Within rev-vdW-DF2, the reaction AlH(CH3)2* → Al(CH3)2* + H* on Al-terminated RuAl(100) precovered with 1.9 dmbd per nm² (1.61 nm² cell, dmbd: 2,3-dimethylbutadiene) (remark: this method missed its lab check on clean surfaces' barriers; the clean surface's cell may differ in width) is found to have a ΔE$_{a}$,app (covered − clean), with gas-phase reference states of 0.42 eV.
Within DFT-PBEsol, the band of the torsion of OH bonded to Hf (one mode per cell) at the reacting site after the step Hf-O-H* + AlMe3 → Hf-O-AlMe2* + CH4 (earlier: HfCl4 binds at O-H and loses Cl as HCl, then H2O replaces the grafted group's Cl with OH, releasing HCl (three times)) on α-cristobalite SiO2(101) with 4.9 single silanols per nm² (1.6 nm² cell) (remark: not checked against measurements; the product may have lower forms; less sure, as it couples to atoms that were held) is found to have an infrared intensity I$_{⊥}$ (per cell, field perpendicular to the surface plane) of 0.2 km/mol.
SiMe3(NMe2) adsorbed on bare anatase TiO2(001) (coverage 0.78 per nm², intact) was studied in r2SCAN+rVV10 (remark: the clean slab may have lower forms; the real surface's reconstruction is left out), where its shortest bond from adsorbate N to surface Ti equals 2.19 Å, its maximum change in Si–N bond length upon adsorption equals 0.095 Å, its maximum change in C–N bond length upon adsorption equals 0.046 Å and its maximum change in Si–C bond length upon adsorption equals -0.018 Å.
a bilayer of boron phosphide on MoSSe (S-Mo-Se from the bottom) sliding from AbA Ba to AbA Cb stacking (sites lettered from the bottom, anions in capitals, strained to a common lattice) was studied in rev-vdW-DF2 (remark: not checked against measurements; sensitive to the choice of valence shells), where its interlayer binding energy (in AbA Cb stacking) equals 22.43 meV/Å², its sliding barrier (out of AbA Cb stacking) equals 24.54 meV per unit cell, its sliding barrier per area (out of AbA Cb stacking) equals 2.736 meV/Å², its sliding barrier (out of AbA Ba stacking) equals 0.62 meV per unit cell and its peak interlayer shear stress (out of AbA Cb stacking) equals 518 MPa.
CH$_{3}$-precovered (6.5 nm⁻²), Si-terminated TaSi$_{2}$(10$\bar{1}$2) with adsorbed TaCl$_{5}$ (1.53 nm² cell) was studied in rev-vdW-DF2 (remark: the surface itself rearranges), where its net Bader charge of the adsorbate equals -0.32 e, its work function change upon adsorption, ΔΦ equals 0.66 eV and its harmonic ν$_{max}$ of the adsorbate equals 401 cm-1.
the reaction N2H4* → NH2NH* + H* on Ir(211) precovered with 12.8 F per nm² (1.09 nm² cell) was studied in harmonic transition-state theory on optB88-vdW//rev-vdW-DF2 (remark: the same calculation in rev-vdW-DF2 missed its lab check on clean surfaces' barriers), where its log10 of the reverse rate coefficient in s⁻¹ per surface site at 300 °C, for unit coverages of the reacting species equals 5.7.
Within LAK on r2SCAN geometries, an O atom (bonded to 1 Ga and 2 Zn; 2.66 Å from the defect) at an O vacancy holding one H (charge +1; as H on metal; the missing O was bonded to 2 Ga and 1 Zn; nearest metals Ga at 2.1 Å, Zn at 2.3 Å, Ga at 2.4 Å, Ga at 3.0 Å and Zn at 3.2 Å) in amorphous ternary oxide containing gallium and zinc in a mole ratio of 1 to 2 (remark: such values missed their lab check; a learned potential made the glass; includes a lasting rearrangement of the glass) is found to have an oxygen-17 quadrupolar coupling C_Q of 4.69 MHz.
Within HSE06 on r2SCAN geometries, an In atom (with a share of the trapped electrons; neighbours O at 2.06, 2.15, 2.33 and 2.64 Å; nearest metal Zn at 2.53 Å; 3.44 Å from the defect) at interstitial H (charge -1; as a hydroxyl; nearest metals Zn at 2.3 Å, Zn at 2.4 Å, Ga at 2.6 Å, Zn at 2.8 Å and Ga at 3.1 Å) in amorphous mixed oxide of indium, gallium and zinc in the atomic proportions 1:2:1 (remark: such values missed their lab check, which had only other elements; a learned potential made the glass; metals trap two of the electrons, and in HSE06 such forms are almost never as stable as charge +1; the sign means little, as η is near 1) is found to have a ¹¹⁵In nuclear quadrupole coupling constant (C_Q) of -411 MHz and an electric-field-gradient (EFG) asymmetry η of 0.92.